Computed values

Calculations on tetragonal Al<sub>2</sub>Nb<sub>2</sub>Zr (#127) with vdW-DF2 yield a volume of 19.0 Å³ per atom.